According to DFT-r2SCAN, the (110) face of cubic MgScRhPd (F-43m, cubic) (11.2 Å film) has a work function φ of 4.04 eV.
At the optB86b-vdW level, an isolated sheet of rhombohedral Hf2PSe2 (R-3m, rhombohedral) (3 layers) (remark: doubtful) shows a work function φ of 5.25 eV.
At the DFT-PBEsol level, the (11-20) face of rhombohedral LaPtPdIn (R3m, rhombohedral) (4.6 Å film) shows a work function φ of 3.87 eV.
At the HSEsol+SOC level, an isolated sheet of rhombohedral Hf2TaS3Se3 (R3, rhombohedral) (1 layer) (remark: doubtful) shows a work function φ of 5.01 eV.